Q: What does rev-vdW-DF2 give for the Mo(CO)4 adsorbate on the Si termination of hexagonal MoSi2(10-11)?
A: The longest intra-adsorbate Mo-C bond length is 2.15 Å and the longest intra-adsorbate C-O bond length is 1.36 Å.